Compound  Method  Remark  Result
Pb/N-terminated diamond (111)  r²SCAN with HSE06 band edges  this method failed its lab check  E_c − E_F at the interface 0.62 eV; E_F − E_v at the interface 4.68 eV
AlN (0001)A (P6₃mc)/V₂O₅ (001) (P2₁/m)  r²SCAN+rVV10  -  ideal work of separation (W_sep) 1.99 J/m²; closest atomic contact across the interface 1.28 Å; interface dipole (ID) -1.60 eV
GaP (110) (F-43m)/InAs (110) (F-43m)  r²SCAN+rVV10  -  ideal work of separation (W_sep) 0.75 J/m²; closest atomic contact across the interface 2.33 Å; interface dipole (ID) 0.27 eV
Pmmn Cu3Al(001) on I4/m Ga2Te5(101)  r²SCAN+rVV10 with HSE06 band edges  this method failed a lab check: a barrier's change between two metals on one substrate  E_c − E_F at the interface 1.03 eV; E_F − E_v at the interface 0.47 eV
Sc5Si3 on Si(001), with segregated Ag  DFT (r2SCAN)  -  interfacial energy 0.78 J/m²
NbAs (103) (I4₁md)/La₂Zr₂O₇ (110) (Fd-3m)  r²SCAN+rVV10  -  closest atomic contact across the interface 1.85 Å; interface dipole (ID) 1.69 eV
Bi (0001) deposited on Sr₂TiO₄ (001) (K2NiF4 type)  r²SCAN+rVV10 with HSE06 band edges  -  E_c − E_F at the interface 2.04 eV
Au (110) (Fm-3m)/Sb₂Se₃ (100) (Pnma) interface  r²SCAN+rVV10 with HSE06 band edges  this method failed a lab check: a barrier's change between two metals on one substrate  E_c − E_F at the interface 0.39 eV; E_F − E_v at the interface 0.95 eV
Cu₃Au (111) deposited on Mg-ended KMgF₃ (001) (cubic perovskite type)  r²SCAN+rVV10 with HSE06 band edges  -  E_c − E_F at the interface 4.81 eV
TaMoN/ZnS (001)  DFT (r2SCAN)  -  interfacial energy -0.20 J/m²
Tb/AlGaN₂ (0001)  DFT (r2SCAN)  -  interfacial energy -2.03 J/m²
Bi₃Se₄ (0001) (R-3m)/TaN (100) (Fm-3m)  r²SCAN+rVV10  -  ideal work of separation (W_sep) 1.81 J/m²; closest atomic contact across the interface 2.65 Å; junction contact potential 1.59 eV